Calculated properties

Rb<sub>2</sub>NiBr<sub>4</sub>Cl<sub>2</sub>(101) surface in #139, 11.6 Å slab
functional: SG4
remark: doubtful: it includes the strain energy of another functional's geometry
surface energy: 0.1 J/m2

CaAg<sub>2</sub>In(110) surface in #225, 7.3 Å slab
functional: r2SCAN
surface energy: 0.7 J/m2